- vinyltrimethylsilane adsorbed on α-cristobalite SiO2(101) with 4.9 single silanols per nm², coverage 0.61 per nm², intact: r²SCAN+rVV10 (remark: this method missed its lab check) adsorption energy (negative if bound) -0.62 eV
- interstitial F at the Σ5 (310)[001] symmetric tilt grain boundary in L12 Al3Sc, 0.95 solute atoms per nm²: LAK + Landauer transport (remark: the same calculation in r2SCAN missed its lab check on pure metals' clean boundaries; may not be converged) added area-specific resistance vs. the undoped boundary 0.030 fΩ m², specific resistance (resistance × area) 1.84 fΩ m², mean probability of electron backscattering at the interface 51.5 %, Landauer conductance per unit area 0.2800 ×10¹⁵ S/m²
- aqueous reaction of HF with SiH(OH)₂–NHSiH₃ (a molecular model of silicon nitride) to cleave the Si–N linkage, 3 further explicit waters, etchant at 1 mol/L, associative path: ωB97M-V/SMD//B3LYP-D4 (remark: this method missed its lab check) reactant complex (RC) electronic energy relative to infinitely separated reactants -33.7 kJ mol⁻¹, E_el(TS1, Si-F formation) − E_el(separated reactants) -23.8 kJ mol⁻¹, ΔE_elec of the intermediate (adduct) vs. separated reactants -84.9 kJ mol⁻¹, electronic energy change from the isolated reactants to transition state 2 (Si-N bond dissociation) -70.4 kJ mol⁻¹, electronic energy of the product complex relative to the isolated reactants -89.8 kJ mol⁻¹
- ZnO in the B4 (wurtzite) structure, (0001) film at +3% biaxial strain: PBEsol (remark: the same calculation in r2SCAN+rVV10 missed its lab check) ordinary component of the high-frequency dielectric tensor, E ⊥ c 5.36, high-frequency dielectric constant parallel to the c axis 5.27
- amorphous HfO₂ on an amorphous In₃GaZn₂O₈ substrate, O atom (bonded to 1 Ga at 1.85 Å and 2 Hf at 2.00 to 2.15 Å; 0.4 Å into the amorphous HfO2 from the interface) in a stack: HSE06 ΔSCF (remark: atoms' shifts narrowly missed their lab check; one small model of the interface; includes this model's interface dipole) oxygen 1s binding energy minus its average over the interior of the amorphous In₃GaZn₂O₈ layer 0.52 eV
- H_i defect in amorphous Ga-Zn oxide, cation ratio Ga:Zn = 5:1, 174-atom sample no. 6: HSE06 + transition-state theory with r²SCAN prefactors (remark: a learned potential made the glass; the activation energy is too high, to judge by measurements) log₁₀(D / cm² s⁻¹) at 100 °C for E_F = E_CBM, including trapping at q = -1 -25.3, log₁₀(D / cm² s⁻¹) at 200 °C for E_F = E_CBM, including trapping at q = -1 -20.0, log₁₀(D / cm² s⁻¹) at 300 °C for E_F = E_CBM, including trapping at q = -1 -16.5, log₁₀(D / cm² s⁻¹) at 400 °C for E_F = E_CBM, including trapping at q = -1 -14.0
- AlN, complex formed by N-site C and N-site O, charge 0, atom: O with 4 Al at 1.93 to 2.03 Å, part of the defect: PBEsol ΔSCF on r²SCAN geometries (remark: such values missed their lab check) O 1s core-level binding energy shift relative to substitutional O on the N site in charge state +1 -0.64 eV
- loss of H⁺ from [Ru(CH₃N₅)(OH)(H₂O)₄]²⁺ to form [Ru(CH₃N₅)(OH)₂(H₂O)₃]⁺ in aqueous solution, ligand, in any protonation state: 5-aminotetrazolate: PBE0-D3(BJ)/SMD//B3LYP-D4 with 12 explicit outer waters (remark: the same calculation in ωB97M-V/SMD missed its lab check; the method's mean absolute error on like measurements is 2.2 log units) pKa value at 25 °C 2.2
- N-doped 180° (100) domain wall (N on the O site) in the polar orthorhombic Pca2_1 phase of Hf₀.₅Zr₀.₅O₂, with the tetragonal pattern kept and the polar layers in register, cations ordered in planes that alternate along c, charge -1, defect at (0.25, 0.75, 0.25) of the non-polar parent's cell, 3-fold O site, one defect per 51 Å² of wall, wall moving with oxygen staying in its cation tetrahedron: r²SCAN+rVV10 (remark: not checked against measurements; depends on the cell's width) intrinsic domain-wall motion barrier (no defect) for the same wall area 0.281 eV
- AlO* dissociation to Al* and O* on the Mo(110) surface: rev-vdW-DF2 (remark: the saddle has no imaginary mode on a rigid slab) d(Al–O) at the transition state for the bond being cleaved 2.72 Å, net adsorbate charge at the transition state from Bader analysis -0.61 e, ZPE correction to the forward barrier -0.01 eV
- Si(110), with one H on each top Si atom, after replacing 4.8 H per nm² by Br, removal of one surface atom as SiBr4(g), 1.25 nm² cell: HSE06//r²SCAN+rVV10 (remark: not checked against measurements; an upper bound) energy cost of removal at the easiest site found, with any ligands abstracted from the surface 5.31 eV
- N₂H₄(ads) → NH₂NH(ads) + H(ads) on Ru(0001) at a NH precoverage of 5.9 nm⁻², 1.02 nm² cell: harmonic transition-state theory on rev-vdW-DF2 (remark: this method missed its lab check on clean surfaces' barriers; any barrier to entering the layer is left out) log10(reaction probability per collision from the gas) at 300 °C, site blocking by the layer ignored 0.0
- H interstitial close to the Ge(001)/GeO₂ interface, 1.7 Å into the amorphous GeO2 from interface 1, bonded to 1 O at charge +1, bonded to 1 H at charge -1: HSE06 (remark: one site in one model) spin-only total magnetic moment of the supercell, charge state +1 0.00 μ_B, closest-neighbor bond length of the H atom, to O, charge state +1 1.002 Å, IAO atomic charge of H for the defect in charge state +1 0.40 e
- 4H-SiC(0001) with single-bilayer steps and hydrogen passivation everywhere but the reaction site, reaction SiH2Cl* + H* → SiH2* + HCl(g) (elimination from an adsorbed fragment; the group's Cl leaves with the other site's H, and its Si atom bonds to that site) at an atom of a step's edge and a top atom bonded to it (C-SiH2Cl and Si-H), 2.62 nm² cell: transition-state theory on ωB97M-V//r²SCAN+rVV10 (remark: not checked against measurements) common logarithm of the rate constant in s⁻¹ for going from the path's initial state over the barrier at 1100 °C 2.7, common logarithm of the rate constant in s⁻¹ for going from the path's initial state over the barrier at 1350 °C 4.5, common logarithm of the rate constant in s⁻¹ for going from the path's initial state over the barrier at 1600 °C 5.8
- gas-phase dissociation ZrCl3(OMe) → ZrCl3 + OCH3: B2GP-PLYP-D3(BJ)//ωB97X-D3(BJ) (remark: not checked against measurements) bond cleavage energy at 0 K 5.11 eV
- gas-phase dissociation InCpCl2⁺ (rearranged) → InCl2 + Cp⁺: ωB97M-V//ωB97X-D3(BJ) (remark: not checked against measurements) ΔE of dissociation at 0 K 2.09 eV
- LuIrSn [P-62m], r2SCAN structure: r²SCAN with spin–orbit coupling + Boltzmann transport with a constant mean free path (remark: the same calculation in r2SCAN missed its lab check; so anisotropic that a polycrystal's value can lie far from the mean) apparent carrier concentration from the magnitude of the mean Hall coefficient at 295 K 1.70 ×10²² cm⁻³, Hall mobility at 295 K normalized to a 1 nm mean free path 1.89 cm² V⁻¹ s⁻¹
- intermediate INT1 of aqueous-phase Si–N bond scission by HF₂⁻ in the Si3N4 model cluster Si(NHSiH₃)₂F-NHSiH₃, 3 further explicit waters, etchant at 1 mol/L, associative path; at this point: adduct: B3LYP-D4/C-PCM Si(central)–N(leaving) bond length 1.748 Å
- pair of neutral C and P atoms in vacuum, lowest electronic state found, relative to the separate atoms: scalar-relativistic LDA (remark: not checked against measurements) E_int at R = 0.3 Å 965.2 eV, E_int at R = 0.35 Å 668.5 eV, E_int at R = 0.4 Å 473.2 eV, E_int at R = 0.45 Å 342.7 eV, E_int at R = 0.5 Å 253.9 eV, E_int at R = 0.6 Å 148.8 eV
- wurtzite GaN with Sc on 41.7% of the cation sites, (0001) film at +2% biaxial strain, one quasi-random Ga28Sc20N48 cell, uniform polarization reversal through the layered hexagonal structure: PBEsol ½ΔP on switching, c-axis component 98.2 μC/cm²
- a-InGaZnO (In:Ga:Zn = 2:1:1), O atom (neighbours Zn at 1.92 Å (which has 4 O), Zn at 2.08 Å (4 O), In at 2.14 Å (5 O), In at 2.15 Å (5 O); 3.33 Å from the defect) at an O vacancy (charge +2; the missing O was bonded to 3 In and 1 Zn; nearest metals Zn at 2.1 Å, In at 2.2 Å, In at 2.8 Å, In at 2.9 Å and Ga at 3.1 Å): LAK with a full core hole on r²SCAN geometries (remark: such values missed their lab check; a learned potential made the glass; includes a lasting rearrangement of the glass) O K-edge XANES onset shift (same atom, with defect minus without) 0.13 eV, change in oxygen K-edge X-ray absorption centroid energy from that of the same atom without the defect -0.05 eV
- P21/c ZrO₂ with 9.38% of the cations replaced by Ce, stress-free, one quasi-random Zr29Ce3O64 cell: r²SCAN+rVV10 average Z*_Born(Ce) 5.54 e, average Z*_Born(Zr) 5.35 e, average Z*_Born(O) -2.68 e
- gas-phase ion-pair formation e⁻ + PMe2(NCO) → PMe2⁺ + NCO⁻ + e⁻: CCSD(T)//ωB97X-D3(BJ) (remark: not checked against measurements) thermochemical reaction threshold ΔE(0 K) 8.25 eV
- Al [#225], unsupported 1.13-nm-thick nanosheet with (110) faces, made, 8 atomic layers, 300 K, current along [1-10]: r2SCAN (remark: not checked against measurements) ballistic electrical conductance per unit width with a rigid -0.2 eV shift of the Fermi level 19.6 G₀/nm, ballistic electrical conductance per unit width with a rigid -0.1 eV shift of the Fermi level 19.4 G₀/nm, ballistic electrical conductance per unit width with a rigid +0.1 eV shift of the Fermi level 19.1 G₀/nm, ballistic electrical conductance per unit width with a rigid +0.2 eV shift of the Fermi level 18.6 G₀/nm
- H/Si(110), neutral N atom on Si's site, 1.25 nm² cell: HSE06-D3(BJ)//r²SCAN+rVV10 (remark: r2SCAN+rVV10 missed its lab check) segregation energy from the sixth atomic layer to the top atomic layer, with that site's H gone to the gas as ½ H2 (negative if favourable) -2.07 eV
- the gas-phase dissociation TaCl4(OSiH3) → TaCl3(OSiH3) + Cl: B2GP-PLYP-D3(BJ)//ωB97X-D3(BJ) (remark: not checked against measurements) bond cleavage energy at 0 K 3.96 eV
- anatase TiO₂ supercell of 12 formula units with 1 Ti replaced by Pb and 1 O vacancy, lowest arrangement found, stress-free: r²SCAN+rVV10 (remark: this method missed its lab check; the rutile cell is partly reconstructed; the rutile cell can't hold a distortion that may lower it; the anatase cell is partly reconstructed; these methods wrongly put other TiO2 phases below rutile) ΔE vs. rutile -49.9 meV per formula unit
- TiN(100) (clean surface), Si atom (bonded to 2 H, and to Ti of the surface) of intact adsorbed SiH2I2, coverage 0.86 per nm²: r²SCAN ΔSCF on r²SCAN+rVV10 geometries (remark: its lab check passed, but had no case like this; partly dissociated, with a bond stretched by over 18%) E_B(Si 2p3/2) (E_F = 0, calibrated to one experimental line) 99.76 eV
- gas-phase reaction MoOCl4 + SiF(OSiH3)3 → MoOCl3F + SiCl(OSiH3)3, second reactant: a molecular model of a fluoride; surface modeled: silica: ωB97X-D3(BJ) newly formed Mo–F bond distance in product 1 1.85 Å, Mayer bond order of the new Mo-F bond in the first product 0.90, charge on Mo in the first product from Hirshfeld population analysis 0.89 e, distance between the newly bonded Si and Cl atoms in the second product 2.06 Å, Mayer bond order of the new Si-Cl bond in the second product 1.12, Si Hirshfeld charge (reaction site, product 2) 0.57 e
- hydroxylated α-Al2O3(0001), with 15.3 bridging OH per nm², surface O atom (bonded to 2 Al, and to Al of the adsorbate; level with the adsorbate-free surface's top heavy atom; one of 2 alike) beside the adsorbed product of the step O-H* + O-AlMeCl* → (O)2AlCl* + CH4 (earlier: AlMe2Cl monomer binds at O-H and loses Me as CH4), coverage 0.73 per nm²: r²SCAN on r²SCAN+rVV10 geometries (remark: the product may have lower forms) ground-state Bader charge of O -1.65 e, Q_Bader of O (final state, incl. core-hole charge) -0.92 e, difference between the highest and lowest initial-state O 1s shifts of like atoms 0.10 eV
- MgO, Ti interstitial defect: r²SCAN with HSE06 band edges (remark: a lower state may be missing; the guest may have taken a host atom's site; a further charge may be stable) highest thermodynamically stable charge state 4 e
- gas-phase dissociative ionization e⁻ + CF2=CFCH=CH2 → C2F3⁺ + C2H3 + 2 e⁻, parent molecule: 1,1,2-trifluoro-1,3-butadiene: ωB97M-V//ωB97X-D3(BJ) (remark: a ground state's spin is unsure) thermochemical reaction threshold ΔE(0 K) 15.24 eV